| Compound | Symmetry | System | Method | Result | observed |
|---|---|---|---|---|---|
| Ca$_3$La$_3$(BO$_3$)$_5$ | P6$_3$mc | - | r²SCAN | mass per unit volume 4.50 g/cm3; energy relative to competing phases -11 meV/atom; cohesion energy 6.79 eV per atom | - |
| PbAs$_2$O$_4$ | P2$_1$/c | - | r²SCAN+rVV10 | mass per unit volume 6.08 g/cm3; energy relative to competing phases -17 meV/atom; cohesion energy 4.32 eV per atom | PbAs2O4 (phase not stated): density = 5.85 g/cm³ (298 K) |
| dysprosium iron nitride Dy$_2$FeN$_3$ | Immm | - | r²SCAN+U | mass per unit volume 9.23 g/cm3 | - |
| thallium bismuth telluride Tl$_3$BiTe$_2$ | I4/mmm | - | r²SCAN+rVV10 | mass per unit volume 9.38 g/cm3; energy relative to competing phases 219 meV/atom; cohesion energy 2.54 eV per atom; density of states at the Fermi level 0.41 per eV per atom | - |
| barium silver tin telluride BaAg$_2$SnTe$_4$ | I222 | - | r²SCAN | mass per unit volume 5.86 g/cm3; energy relative to competing phases 22 meV/atom; cohesion energy 3.17 eV per atom | - |
| Sc2TlC | P63/mmc | - | r²SCAN | mass per unit volume 6.82 g/cm3; cohesion energy 5.08 eV per atom; density of states at the Fermi level 0.237 per eV per atom | - |
| manganese beryllium silicide MnBe$_2$Si | R3m | - | r²SCAN | mass per unit volume 3.90 g/cm3; energy relative to competing phases 219 meV/atom; cohesion energy 3.90 eV per atom; density of states at the Fermi level 0.35 per eV per atom | - |
| lanthanum tin telluride La$_2$SnTe | C2/c | - | r²SCAN+rVV10 | mass per unit volume 6.24 g/cm3; energy relative to competing phases 11 meV/atom; cohesion energy 5.04 eV per atom; density of states at the Fermi level 0.17 per eV per atom | - |
| magnesium aluminum antimonide Mg$_{14}$AlSb | P$\bar{6}$m2 | - | r²SCAN | mass per unit volume 2.30 g/cm3; energy relative to competing phases 59 meV/atom; cohesion energy 1.90 eV per atom; density of states at the Fermi level 0.34 per eV per atom | - |
| zirconium antimonide Zr$_5$Sb$_3$ | P6$_3$/mcm | - | r²SCAN | mass per unit volume 7.54 g/cm3; energy relative to competing phases 21 meV/atom; cohesion energy 5.27 eV per atom; density of states at the Fermi level 0.69 per eV per atom | - |
| Ba-Ag-Ga compound BaAg$_2$Ga | R$\bar{3}$m | - | r²SCAN | mass per unit volume 6.61 g/cm3; cohesion energy 2.92 eV per atom; density of states at the Fermi level 0.51 per eV per atom | - |
| Cd2SeS | P3m1 | - | r²SCAN+rVV10 | mass per unit volume 5.23 g/cm3; energy relative to competing phases 7 meV/atom; cohesion energy 2.86 eV per atom | - |
| barium lead oxide Ba$_2$PbO$_3$ | P$\bar{1}$ | - | r²SCAN | mass per unit volume 6.53 g/cm3; energy relative to competing phases 43 meV/atom; cohesion energy 4.83 eV per atom | - |
| TiTcGa | I4mm | - | r²SCAN | mass per unit volume 8.05 g/cm3; energy relative to competing phases -70 meV/atom; cohesion energy 5.18 eV per atom | - |
| orthorhombic SrHfO$_3$ | Pnma | non-spin-polarized | r²SCAN | mass per unit volume 7.64 g/cm3; cohesion energy 6.99 eV per atom | SrHfO3 (orthorhombic perovskite, Pnma): density = 7.6 g/cm³ |
| zirconium arsenide Zr$_3$As | P4$_2$/n | - | r²SCAN | mass per unit volume 6.97 g/cm3; energy relative to competing phases -48 meV/atom; cohesion energy 5.82 eV per atom; density of states at the Fermi level 0.68 per eV per atom | - |
| silver mercury indium telluride Ag$_3$Hg$_2$In$_3$Te$_8$ | P$\bar{4}$ | - | r²SCAN+rVV10 | mass per unit volume 6.43 g/cm3; energy relative to competing phases 3 meV/atom; cohesion energy 2.72 eV per atom | - |
| Zr-Mo-Ni compound Zr$_4$MoNi | F$\bar{4}$3m | - | r²SCAN | mass per unit volume 7.23 g/cm3; energy relative to competing phases -1 meV/atom; cohesion energy 5.70 eV per atom; density of states at the Fermi level 0.80 per eV per atom | - |
| Nb-W-Mo compound Nb$_3$WMo$_6$ | P2$_1$/m | - | r²SCAN | mass per unit volume 10.59 g/cm3; energy relative to competing phases 11 meV/atom; cohesion energy 6.19 eV per atom; density of states at the Fermi level 0.43 per eV per atom | - |
| neodymium iron oxide Nd$_3$FeO$_6$ | Cmc2$_1$ | - | r²SCAN | mass per unit volume 6.48 g/cm3; energy relative to competing phases 0 meV/atom | - |
| α-AlAsO$_4$ | - | - | r²SCAN+rVV10 | mass per unit volume 3.45 g/cm3; energy relative to competing phases 35 meV/atom; cohesion energy 5.24 eV per atom | density = 3.32 g/cm³ (alarsite) |
| Ni-Sn compound Ni$_3$Sn | P6$_3$/mmc | - | r²SCAN | mass per unit volume 9.77 g/cm3; cohesion energy 4.43 eV per atom; density of states at the Fermi level 0.51 per eV per atom | - |
| Sc2Al | P63/mmc | - | r²SCAN | mass per unit volume 3.04 g/cm3; energy relative to competing phases -19 meV/atom; cohesion energy 4.26 eV per atom; density of states at the Fermi level 0.91 per eV per atom | - |
| CaGa2 | P63/mmc | - | r²SCAN | mass per unit volume 4.74 g/cm3; energy relative to competing phases -36 meV/atom; cohesion energy 3.19 eV per atom; density of states at the Fermi level 0.09 per eV per atom | - |
| Ba2Mg2Al15 | R-3m | - | r²SCAN | mass per unit volume 3.17 g/cm3; energy relative to competing phases 30 meV/atom; cohesion energy 3.35 eV per atom; density of states at the Fermi level 0.36 per eV per atom | - |
| Ca2CdP2 | Cmc21 | - | r²SCAN | mass per unit volume 3.57 g/cm3; energy relative to competing phases -50 meV/atom; cohesion energy 3.50 eV per atom | - |
| SrHfSb2 | R-3m | - | r²SCAN | mass per unit volume 7.03 g/cm3; energy relative to competing phases -31 meV/atom; cohesion energy 4.24 eV per atom; density of states at the Fermi level 0.16 per eV per atom | - |
| magnesium cobalt silicide Mg$_2$Co$_3$Si | R$\bar{3}$m | - | GGA-PBEsol | mass per unit volume 5.50 g/cm3; energy relative to competing phases 21 meV/atom; density of states at the Fermi level 1.12 per eV per atom | - |
| Sc35FeSb18P18 | P3m1 | - | r²SCAN | mass per unit volume 4.62 g/cm3; energy relative to competing phases 44 meV/atom; cohesion energy 4.84 eV per atom; density of states at the Fermi level 0.29 per eV per atom | - |
| Ga$_2$TeS$_5$ | P1 | - | r²SCAN+rVV10 | mass per unit volume 3.48 g/cm3; energy relative to competing phases 73 meV/atom; cohesion energy 3.43 eV per atom | - |
| HoOsGeH | P4/nmm | - | HSE | mass per unit volume 11.95 g/cm3; energy relative to competing phases 32 meV/atom | - |
| rhombohedral LaOF | R$\bar{3}$m | - | r²SCAN | mass per unit volume 6.04 g/cm3; energy relative to competing phases -58 meV/atom; cohesion energy 6.71 eV per atom | LaOF (CaF2 type, Fm-3m): density = 6 g/cm³ (X-ray density from lattice constants, X-ray diffraction) |